1. disilicon dinitride oxide (Si2N2O), Si knock-on, sinoite structure, c < b < a, PKA bonded to 3 N and 1 O, 200-atom cell, 0 K, recoil along [0.4 -1 0.14], 32° from the nearest bond direction, impact parameter 0.5 Å to the Si atom 3.0 Å ahead, single trajectory at E_PKA = 56.3 eV: r2SCAN molecular dynamics time of maximum potential energy 55.3 fs, recoil atom displacement at peak potential energy 2.62 Å, N–N distance of closest approach in the simulation cell 1.93 Å, d_min(N–O) reached in the cell 1.99 Å, d_min(N–Si) reached in the cell 1.21 Å, O–O distance of closest approach in the simulation cell 2.13 Å
2. indium phosphide (InP) (F-43m, cubic), P knock-on, E_PKA = 14.3 eV, one run, T = 0 K, 144 atoms, CN = 4 (In), initial velocity along [-0.2 -1 -0.57], 29° off the PKA→bonded neighbor vector, impact parameter b = 1.2 Å to In 2.2 Å ahead: r2SCAN molecular dynamics time of maximum potential energy 192.9 fs, recoil atom displacement at peak potential energy 3.89 Å, In–In distance of closest approach in the simulation cell 2.68 Å, d_min(In–P) reached in the cell 1.80 Å, P–P distance of closest approach in the simulation cell 1.85 Å